compound	space group	method	atomic volume [Å^3/atom]
Ni3Cu	Pm-3m, cubic	r2SCAN	11
TiRh2Cu	P4/mmm, tetragonal	r2SCAN	13
La4IrO7	C2/m, monoclinic	r2SCAN	16
Sr4Nb4O11	P4/mmm	r2SCAN	14
Sr2IrN2	I4/mmm, tetragonal	r2SCAN	19
MnCo2Ga3	P4/mmm, tetragonal	r2SCAN	12
Zr2CdZn2	P4/mbm, tetragonal	r2SCAN	19
ordered GaSb0.5P0.5	I-42d, tetragonal	r2SCAN+rVV10	24
ordered In0.25Al0.75N	Cm, monoclinic	r2SCAN	12
Hf2TiN3	P-3m1, trigonal	r2SCAN	11
CaZrGeO5	P-1, triclinic	HSE06	13
Ce5Ga2Ge	I4/mcm, tetragonal	r2SCAN	27